Calculated properties

Within LDA, NbAuGa in P-6m2 is found to have an electronic density of states near the Fermi level (within about 0.4 eV) of 0.621 states/eV per atom.

Within GGA-PBEsol, ZrTa6C7 in C2/m ((001) plane strained biaxially by +3%) is found to have an electronic density of states near the Fermi level (within about 0.4 eV) of 0.314 states/eV per atom, a strain energy E_s of 38.62 meV/atom and a half-trace of the in-plane stress tensor (compression negative) of 17.68 GPa.

Within SOGGA11, Cu2GaMnSe4 in Ama2 (remark: not the ground state) is found to have an electronic density of states near the Fermi level (within about 0.4 eV) of 0.404 states/eV per atom, a spin polarization around the Fermi energy of 41.06 % and a largest on-site spin moment of 3.976 Bohr magnetons.

AgAuGa2Te8 in P-1 was studied in HSE, where its electronic density of states near the Fermi level (within about 0.4 eV) equals 0.352 states/eV per atom.

Within r²SCAN, Sr3Fe2O4Br2 in I4/mmm is found to have an electronic density of states near the Fermi level (within about 0.4 eV) of 0.238 states/eV per atom, a spin polarization around the Fermi energy of -70.80 %, a G_Hill of 31.65 GPa, a VRH Young's modulus of 76.14 GPa, a stiffness matrix element C11 of 139.1 GPa and a stiffness matrix element C12 of 82.06 GPa.

Within PBEsol+D3(BJ), C14H10N4Te4 in P-1 (at p = 1 GPa) is found to have an electronic density of states near the Fermi level (within about 0.4 eV) of 0.127 states/eV per atom.

Within HSE12, Fe14AlGe in Cmmm is found to have an electronic density of states near the Fermi level (within about 0.4 eV) of 0.279 states/eV per atom, a spin polarization around the Fermi energy of -35.65 % and a largest on-site spin moment of 3.014 Bohr magnetons.

Within r²SCAN, TiPd6Ge6 in P6/mmm is found to have an electronic density of states near the Fermi level (within about 0.4 eV) of 0.483 states/eV per atom, a spin polarization around the Fermi energy of 17.65 % and a largest on-site spin moment of 1.024 Bohr magnetons.

Within GGA-PBEsol, Mg6Zr3Sc5 in Amm2 (Amm2 configuration, 62% heteroatomic pairs) is found to have an electronic density of states near the Fermi level (within about 0.4 eV) of 0.847 states/eV per atom.

ordered YSi1.25Ge0.75 in C2 was studied in optPBE-vdW, where its electronic density of states near the Fermi level (within about 0.4 eV) equals 0.382 states/eV per atom.

CoPtPd6Si8 in Pm (on the lattice of CoPtNi6Si8) was studied in AM05, where its electronic density of states near the Fermi level (within about 0.4 eV) equals 0.209 states/eV per atom.

Ti5TaRu6 in Cmmm ((100) plane strained biaxially by -1%) was studied in r²SCAN, where its electronic density of states near the Fermi level (within about 0.4 eV) equals 0.402 states/eV per atom, its strain energy E_s equals 4.271 meV/atom and its half-trace of the in-plane stress tensor (compression negative) equals -4.339 GPa.